First-principles data

Calculations on BaLaAsO (Pmc21) with DFT-HSE06 yield a calculated smallest direct gap of 1.02 eV and a calculated band gap in the presence of spin-orbit coupling of 1.01 eV. Calculations on Ag2ZrS3 (C2/m) with DFT-HSE06 yield a calculated smallest direct gap of 1.72 eV and a calculated band gap in the presence of spin-orbit coupling of 1.68 eV. With DFT-HSE06, we obtain for Ba2PrPaS6 (P21/c) (remark: 4f levels left out) a calculated smallest direct gap of 3.16 eV, a calculated band gap in the presence of spin-orbit coupling of 2.91 eV and a calculated minimum direct band gap with spin-orbit coupling of 2.91 eV. Calculations on Ra3CoO5 (I4/mcm) with DFT-HSE06 yield a calculated smallest direct gap of 1.98 eV and a calculated band gap in the presence of spin-orbit coupling of 1.88 eV. Calculations on Pd2GeO6 (Pnnm) with DFT-HSE06 yield a calculated smallest direct gap of 1.98 eV and a calculated band gap in the presence of spin-orbit coupling of 1.79 eV. With DFT-HSE06, we obtain for C19H15BBrNO2 (P-1) a calculated smallest direct gap of 2.73 eV and a calculated band gap in the presence of spin-orbit coupling of 2.73 eV. Calculations on Cd2SiF8 (C2/m) with DFT-HSE06 yield a calculated smallest direct gap of 6.81 eV and a calculated band gap in the presence of spin-orbit coupling of 6.13 eV. Calculations on Ag2Se2O7 (P-1) with DFT-HSE06 yield a calculated smallest direct gap of 2.68 eV and a calculated band gap in the presence of spin-orbit coupling of 2.55 eV. With DFT-HSE06, we obtain for ZnCo3F8 (C222) a calculated smallest direct gap of 4.96 eV. With DFT-HSE06, we obtain for Li4V(BO3)2 (Pnnm) a calculated smallest direct gap of 4.10 eV. With DFT-HSE06, we obtain for K2CaUSe4 (P2/m) a calculated smallest direct gap of 2.51 eV. Calculations on Li4NiMoO6 (C2) with r2SCAN+U yield a calculated smallest direct gap of 2.16 eV.